DFT results

Within r2SCAN ΔSCF on r2SCAN+rVV10 geometries, a surface Hf atom (bonded to 5 O, and to F of the adsorbate; 4.0 Å below the adsorbate-free surface's top heavy atom) beside reacted XeF2 (split into Xe (with no bond to the surface) and 2 × F (on Hf)) on amorphous HfO2 with 6.7 F per nm² (coverage 0.84 per nm²) (remark: its lab check passed, but had no case like this; one small patch, and a learned potential made the glass; the surface is metastable, as it has a lower form; its calibration, in a metal, may not carry over; other products may be lower; less sure for a transition metal in a compound) is found to have a binding energy Eb of the hafnium 4f7/2 level with respect to the vacuum level of the surface without adsorbates (calibrated to one measured line) of 22.30 eV.